DFT results

## V11AlSr2O22 (space group #38)
r²SCAN+U results
mean atomic volume: 10.6 Å3/atom

## PtBeF6 (space group #148)
r²SCAN shifted to the HSE06 gap results
real part of the refractive index at 589 nm with the electric field perpendicular to c: 1.78
refractive index nc at 589 nm: 1.80